Simulation summary

When Zn-Si co-doped wurtzite AlN with 8.33% Zn and 8.33% Si on the cation sites ((0001) film, ε_xx = ε_yy = +3%, single SQS cell (Al₄₀Zn₄Si₄N₄₈), single ferroelectric domain) is calculated with r²SCAN+rVV10 (remark: not checked against measurements), the second-order elastic constant C11 is 340 GPa, the second-order elastic constant C12 is 96 GPa, the second-order elastic constant C13 is 104 GPa, the second-order elastic constant C33 is 294 GPa and the second-order elastic constant C44 is 125 GPa.